DFT results

* alpha-Al2O3 [R-3c, rhombohedral], Ga_Al-H_i associate, C1-symmetric defect with net charge +1: RPBE at r²SCAN's lattice hydrogen–oxygen bond distance in the defect center 1.003 Å, H···O distance from the defect H atom to the nearest acceptor it points toward 1.712 Å
* α-quartz SiO2 [P3221], Sn on Si's site next to interstitial H, charge -1, C1 symmetry: HSE06 at r²SCAN's lattice H-O bond distance at the defect in the 72-site cell with one k-point 0.988 Å, d(H···O) to the closest acceptor faced by the defect H (72-site supercell, 1 k-point) 1.529 Å